DFT results

Formula	Case	Functional	Remark	Bader charge on the attacked Hf atom [e]	Partial charge (Bader) on the leaving O [e]	Bader charge of the molecule's attacking hydrogen [e]	Atoms-in-molecules (AIM) net charge of the transferred hydrogen [e]
amorphous HfSiO4 network	reaction Hf-O + H2 → Hf-H + H-O of one molecule with one Hf-O bond, at one 2.06 Å bond picked as typical, with the attacked Hf bonded to 6 O, and the leaving O to 3 Hf at angles of 111° and 115° to the bond, with the molecule beside it, before it reacts	r2SCAN+rVV10	a learned potential made the glass	2.66	-1.28	0.00	0.00